formula & symmetry & functional & quadrupole coupling size (Mn) [MHz] & highest NQR line (Mn) [MHz] \\
\hline
K$_{3}$NaMn$_{2}$Cl$_{9}$ & P$\bar{3}$m1, No. 164 & r²SCAN+U+rVV10 & 4.27 & 1.28 \\